Compound  Space group  Case  Functional  Refractive index at 1550 nm, if that lies below the direct gap  Birefringence at 1550 nm, if that lies below the direct gap
TiRuTe  F-43m  gap: HSE06, wavelength: 1550, thickness: 500  r2SCAN+rVV10 with independent particles and HSE06's gap, at 1550 nm  4.11  0.000
pyrite-type MgTe2  Pa-3  gap: own, wavelength: 1550, thickness: 500  r2SCAN with independent particles and HSEsol's gap, at 1550 nm  2.98  0.000